- trigonal W2SSe3 in P3m1: PBE+D3(BJ) a-axis length 3.245 Å, lattice parameter c 12.61 Å
- trigonal Ga3AsSb2 in P3m1: GGA-PBE a-axis length 4.292 Å, lattice parameter c 10.50 Å
- half-Heusler HfNiSn in F-43m, (110) slab, 6.5-Å-thick slab: MACE-MPA-0 (machine-learned potential) surface energy σ 1.63 J m-2
- L12 LaPb3 in Pm-3m, (111) slab, 11.5-Å-thick slab: GGA-PBE average nearest-neighbor distance 3.399 Å, height difference between the highest and lowest nuclei in the film 8.735 Å, minimum interatomic distance 3.341 Å